DFT results

At the transition-state theory on rev-vdW-DF2//r²SCAN+rVV10 level, the reaction O-H* + SiCl4 → O-SiCl3* + HCl (first ligand exchange) on amorphous SiO$_{2}$ with a surface OH concentration of 4.1 per nm² (1.45 nm² surface cell) (remark: r2SCAN+rVV10 missed its lab check on barriers; one patch of a glass that a learned potential made) shows a log10 of the reaction rate per free site in s⁻¹ from the gas at 1 Torr and 100 °C of -8.0, a log10 of the reaction rate per free site in s⁻¹ from the gas at 1 Torr and 200 °C of -6.2, a log10 of the reaction rate per free site in s⁻¹ from the gas at 1 Torr and 300 °C of -5.1, a log10 of the reaction rate per free site in s⁻¹ from the gas at 1 Torr and 400 °C of -4.3, a log10 of the surface reaction rate constant in s⁻¹, starting from the adsorbed state, at 100 °C of -3.9 and a log10 of the surface reaction rate constant in s⁻¹, starting from the adsorbed state, at 200 °C of -0.8.
According to optB88-vdW//r²SCAN+rVV10, the reaction Ru(tmm)(CO)3 → Ru(tmm)(CO)2* + CO (Ru(tmm)(CO)3 = tricarbonyl(trimethylenemethane)ruthenium) at a full inhibitor layer of bis(dimethylamino)dimethylsilane (bound by SiMe2(NMe2)2 + H* → SiC4H12N* + C2H7N; 1.7 per nm²) on OH-terminated amorphous HfO$_{2}$ (6.7 OH nm⁻²) (1.19 nm² supercell) (remark: not checked against measurements; one patch of a glass that a learned potential made) has a TS energy relative to separated reactants of 1.26 eV, an E$_{TS}$ − E$_{IS}$, with the adsorbed state as initial state (IS) of 1.96 eV, a TS energy on the inhibited surface relative to that on the uninhibited surface, each at its best site of 0.69 eV, an adsorbed-product state energy with respect to the isolated reactants of 1.19 eV and an overall reaction energy, separated reactants to separated products of 1.39 eV.
At the ωB97M-V//ωB97X-D3(BJ) level, the gas-phase ion-pair formation e⁻ + ZnMe2(NHMe2) → ZnMe(NHMe2)⁺ + CH3⁻ + e⁻ (remark: not checked against measurements) shows a reaction threshold energy from thermochemistry at 0 K of 7.89 eV.
At the a collision-limit estimate on ωB97M(2)//PBE0-D3(BJ) level, the gas-phase reaction HfCl2(OiPr)2 → HfCl2(OiPr) + OiPr (remark: not checked against measurements) shows a log₁₀ of the upper-bound high-pressure-limit rate coefficient in s⁻¹ at 200 °C of -37.5, a log₁₀ of the upper-bound high-pressure-limit rate coefficient in s⁻¹ at 300 °C of -27.5 and a log₁₀ of the upper-bound high-pressure-limit rate coefficient in s⁻¹ at 400 °C of -20.5.
At the HSE06 ΔSCF on r²SCAN+rVV10 geometries level, a C atom (in C2F3O2; bonded to 3 F and C) of the adsorbed product of the step OH* + CF3COOH → O2CCF3* + H2O on hydroxylated monoclinic ZrO2(-111), with 4.5 bridging OH per nm² (coverage 0.75 per nm²) (remark: its lab check passed, but had no case like this; the product may have lower forms) shows a C 1s binding energy (referenced to the vacuum level of the adsorbate-free surface, calibrated to one measured line) of 297.61 eV.
At the RPBE//rev-vdW-DF2 level, the splitting of surface-bound cyclo[C(CCH)CCHCHCHCH] into the adsorbed fragments cyclo[CCCHCHCHCH] and CHC on ruthenium (10$\bar{1}$5) shows a barrier height from the adsorbed reactant to the transition state of 1.30 eV.
At the r2SCAN meta-GGA level, TiSi2 in Fddd (C54 structure, axes b < a < c, in biaxial tension in (010), equal strains in the plane, free along its normal) (remark: past the first instability in r2SCAN) shows a Ti-Si bond length (most elongated bond) under a biaxial strain of 10% of 3.212 Å, a Ti-Si bond length (most elongated bond) under a biaxial strain of 12% of 3.318 Å, a Ti-Si bond length (most elongated bond) under a biaxial strain of 14% of 3.420 Å, a Ti-Si bond length (most elongated bond) under a biaxial strain of 16% of 3.516 Å, a Ti-Si bond length (most elongated bond) under a biaxial strain of 18% of 3.606 Å and a Ti-Si bond length (most elongated bond) under a biaxial strain of 20% of 3.691 Å.
According to PBEsol ΔSCF on r²SCAN geometries, As on Si's site next to interstitial H in 4H-SiC in P63mc (4H polytype, charge 0, on the Si site with 4 C at 1.88 to 1.89 Å, atom: As with 1 H at 1.89 Å and 4 C at 1.93 to 1.96 Å, part of the defect) (remark: such values missed their lab check) has an As 3d core-level shift with respect to As_Si in the +1 charge state of -0.68 eV.
According to HSE06 hybrid DFT, Ni on Zn's site in ZnTe in F-43m (remark: spin-orbit coupling matters here, and is left out; less sure for a partly filled d or f shell; this method missed its lab check) has a transition level ε(0/1−) measured from the VBM of 0.99 eV and a transition level ε(0/1−) measured down from the CBM of 1.33 eV.
According to PBE0-D3(BJ)/SMD//B3LYP-D4 with 12 explicit outer waters, the aqueous-phase complex formation equilibrium [In(H$_{2}$O)$_{6}$]³⁺ + C$_{6}$H$_{5}$O⁻ ⇄ [In(C$_{6}$H$_{5}$O)(H$_{2}$O)$_{5}$]²⁺ + H$_{2}$O (ligand, in any protonation state: phenolate) (remark: the same calculation in ωB97M-V/SMD missed its lab check; the method's mean absolute error on like measurements is 2.2 log units) has a lg K for complex formation at 25 °C of 6.7.
According to transition-state theory on rev-vdW-DF2//r²SCAN+rVV10, (2,4-dimethylpentadienyl)(ethylcyclopentadienyl)ruthenium adsorbed on OH-terminated amorphous Ta$_{2}$O$_{5}$ (4.7 OH nm⁻²) (1.27 nm² supercell) (remark: not checked against measurements; one patch of a glass that a learned potential made; the slab has a lower form) has a molecular desorption activation energy from the local Arrhenius slope at 250 °C of 1.10 eV, a base-10 logarithm of the rate constant for desorption of the intact molecule in s⁻¹ at 150 °C of 5.6, a base-10 logarithm of the rate constant for desorption of the intact molecule in s⁻¹ at 250 °C of 8.2, a base-10 logarithm of the rate constant for desorption of the intact molecule in s⁻¹ at 350 °C of 9.8 and a base-10 logarithm of the rate constant for desorption of the intact molecule in s⁻¹ at 450 °C of 11.0.
At the PBEsol on r²SCAN+rVV10 geometries level, Sr-doped 180° (010) domain wall (Sr on the Hf site) in the polar orthorhombic Pca2_1 phase of HfO$_{2}$ (same tetragonal distortion in both domains, no polar-layer offset, q = -2, defect at nonpolar parent coordinates (0, 0, 0), 53 Å² of DW per defect) (remark: not checked against measurements; uncorrected for its images' field, which can attract the wall) shows an unsigned energy difference of the defect between the two domains of 0.000 eV.
According to PBEsol (partly with r²SCAN force constants) + T-matrix and Boltzmann transport, the gallium monovacancy (V_Ga) in GaP (gallium phosphide) (q = -3, defect density 1×10²⁰ cm⁻³, without phonon-carrier scattering) (remark: the same calculation in r2SCAN missed its lab check on dopants that give free carriers; the defect's scattering is probably a little low; the change in the bonds probably reaches beyond the atoms calculated; from a small supercell, whose images affect the defect strongly; a lower structure may have been missed; this charge state may not be the stable one) has a mode-averaged phonon-defect scattering rate at ν = 0.5 THz of 0.083 ns⁻¹, a mode-averaged phonon-defect scattering rate at ν = 1 THz of 1.5 ns⁻¹, a mode-averaged phonon-defect scattering rate at ν = 1.5 THz of 9.6 ns⁻¹, a mode-averaged phonon-defect scattering rate at ν = 2 THz of 45 ns⁻¹ and a mode-averaged phonon-defect scattering rate at ν = 3 THz of 81 ns⁻¹.
At the HSE06 on r²SCAN geometries level, an O atom (bonded to 1 In, 1 Ga and 2 Zn; 3.08 Å from the defect) at interstitial H (charge -1; as a hydroxyl; nearest metals Ga at 2.4 Å, Zn at 2.6 Å, In at 2.8 Å, Ga at 3.1 Å and Zn at 3.3 Å) in amorphous InGaZnO$_{4}$ (a-InGaZnO$_{4}$) (remark: such values missed their lab check; a learned potential made the glass; metals trap two of the electrons, and in HSE06 such forms are almost never as stable as charge +1; includes a lasting rearrangement of the glass) shows a ¹⁷O NMR quadrupolar coupling parameter C_Q of -4.02 MHz.
According to ωB97M-V//ωB97X-D3(BJ), dissociative electron ionisation of an isolated CrBr$_{3}$ molecule into CrBr$_{2}$⁺, atomic bromine and 2 outgoing electrons (remark: not checked against measurements) has a reaction threshold energy from thermochemistry at 0 K of 11.63 eV.
At the PBE0-D3(BJ) level, the gas-phase reaction GaCl3(NHMe2) → GaCl3 + HNMe2 (remark: this method missed its lab check) shows a BDE_298 of 154.3 kJ/mol and a ΔS$_{rxn}$ at 298 K and 1 bar of 164 J/(mol K).
At the r2SCAN meta-GGA level, 0.781 at.% C-substituted Si (Fd-3m, impurity density 3.9×10²⁰ cm⁻³) (periodic neutral impurities, r2SCAN lattice of the undoped host, spin-orbit coupling neglected) (remark: not checked against measurements) shows a dopant scattering strength for electrons 0.04 eV from the band edge at scattering vector 0.58 Å⁻¹, as rms matrix element times cell volume of 33 eV Å³.
According to PBE0-D3(BJ)//ωB97X-D3(BJ), gaseous Zr(OMe)2 (name: dimethoxozirconium) (remark: not checked against measurements) has an anion vertical detachment energy of 0.56 eV.
According to ωB97M-V//r²SCAN+rVV10, the reaction HfI3* + F* + HI(g) → HfI4* + HF(g) at a top Hf atom (originally bonded to 6 F) on amorphous HfF4 (1.39 nm² cell) (remark: not checked against measurements; a state may be metastable; one site of one small amorphous model) has a ΔE of ligand uptake of 1.10 eV.
According to rev-vdW-DF2, Mn(CO)5Br(s) (molecular solid crystallizing in Pnma with 4 formula units in the primitive cell) has a density ρ of 2.320 g/cm³, a shortest unit-cell edge of 6.011 Å, a second-smallest lattice parameter, median(a, b, c) of 11.244 Å, a longest unit-cell edge of 11.642 Å and a wavenumber of the softest optical mode at Γ of 29 cm⁻¹.
According to PBE0-D3(BJ)/SMD//B3LYP-D4, the aqueous-phase reaction of H2O with Si(SiH$_{3}$)(OH)F-SiH$_{3}$ (Si cluster model) that breaks the Si-Si bond (in neat water with 3 additional explicit waters, associative route) (remark: this method missed its lab check; the change with temperature is unreliable) has a log10 of the Eyring rate constant per bond (s⁻¹) in pure water at 80 °C of -0.2 and a log10 of the Eyring rate constant per bond (s⁻¹) in pure water at 160 °C of 0.7.
According to r²SCAN+rVV10, an O atom (bonded to C) of intact adsorbed CO on adsorbate-free Al (111) facet (adsorbed at a surface density of 0.91 × 10¹⁴ per cm²) has a bonded O–C distance of 1.14 Å and a height h above the top non-H atom of the adsorbate-free slab of 3.3 Å.
According to optB88-vdW//rev-vdW-DF2, Sc$_{5}$Si$_{3}$ (scandium silicide) in P6$_{3}$/mcm has a formation enthalpy at 298 K including harmonic vibrational contributions of -0.772 eV/atom.
According to ωB97M-V//ωB97X-D3(BJ), the gas-phase dissociation RuH2Cl⁺ (rearranged) → RuH2⁺ (rearranged) + Cl (remark: not checked against measurements; a ground state's spin is unsure) has a ΔE of dissociation at 0 K of 2.47 eV.
According to PBE0-D3(BJ), the gas-phase reaction AsCl2(hmds) → AsCl2 + hmds (hmds: bis(trimethylsilyl)amido) (remark: not checked against measurements) has a BDE_298 of 304.4 kJ/mol and a ΔS$_{rxn}$ at 298 K and 1 bar of 221 J/(mol K).
At the rev-vdW-DF2 level, HCOOH* on CH$_{3}$C-precovered Rh(111), 4.0 CH$_{3}$C nm⁻² (surface cell area 1.01 nm²) (remark: this method missed its lab check on clean surfaces; an adsorbed state may be short-lived) shows a shift in adsorption energy vs. the clean surface (positive if weaker) of 0.00 eV.
According to r²SCAN+rVV10//rev-vdW-DF2, the reaction CH2CHCH2* + O* → CH2CCH2* + OH* on Mo(111) (remark: the same calculation in rev-vdW-DF2 missed its lab check) has an activation energy relative to the separately adsorbed reactants of 1.25 eV.
At the optB88-vdW//rev-vdW-DF2 level, an adlayer of NO on Co/Si-terminated CoSi2(110) (1.21 nm² cell) (remark: not checked against measurements; a forced packing, past saturation) shows a mean energy of adsorption per adsorbed species at 12.4 nm⁻² (more negative = stronger binding, zero = unbound) of -1.66 eV.
At the LAK on r²SCAN geometries level, a Ga atom (bonded to 6 O; 3.80 Å from the defect) at an O vacancy holding one H (charge +1; as H on metal; the missing O was bonded to 1 In, 2 Ga and 1 Zn; nearest metals Ga at 1.8 Å, In at 2.0 Å, Ga at 2.5 Å, Zn at 2.6 Å and Ga at 3.7 Å) in a-In–Ga–Zn–O with cation ratio In:Ga:Zn = 1:2:1 (remark: such values missed their lab check; a learned potential made the glass) shows a ⁷¹Ga quadrupole coupling constant (C_Q) of 17.1 MHz.
At the r²SCAN+rVV10 level, pseudomorphic Ti on bare TiN(100) (remark: this method missed its lab check on wetting) shows a wetting energy per atom for monolayer 1 (relative to unstrained bulk metal, negative if wetting is favorable) of 0.08 eV, a per-atom energy of added monolayer 2 with the unstrained bulk metal as zero of -0.20 eV, a per-atom energy of added monolayer 3 with the unstrained bulk metal as zero of 0.12 eV, an energy per unit area to cover the bare substrate with one monolayer taken from the bulk metal of 0.15 J m⁻² and an E$_{b}$(1 ML) = (E$_{slab}$ + N E$_{atom}$ − E$_{ML}$/slab)/N of 4.79 eV.
According to HSE06 on r²SCAN geometries, a Ga atom (bonded to 5 O; to 4 O without the defect; 3.50 Å from the defect) at an O vacancy (charge 0; the missing O was bonded to 2 In and 2 Ga; nearest metals Ga at 1.8 Å, In at 1.8 Å, Ga at 2.2 Å, In at 2.8 Å and Ga at 3.5 Å) in amorphous InGaO_x (In/Ga = 1/2) (remark: such values missed their lab check; a learned potential made the glass; includes a lasting rearrangement of the glass) has a ⁷¹Ga quadrupole coupling constant (C_Q) of -19.5 MHz.
According to r²SCAN with HSE06 band edges + a hydrogenic model with r²SCAN's band mass, interstitial titanium in WO$_{3}$ (tungsten oxide) in P2$_{1}$/c (dopant-favourable growth limit, μ_Ti − μ_Ti(elemental) = -5.39 eV) (remark: a lower state may be missing; not checked against measurements) has a defect formation energy at the valence band maximum (q = +3) of -6.83 eV, a defect formation energy at the valence band maximum (q = +2) of -3.84 eV, a defect formation energy at the valence band maximum (q = +1) of -0.79 eV and a defect formation energy at the valence band maximum (q = 0) of 2.31 eV.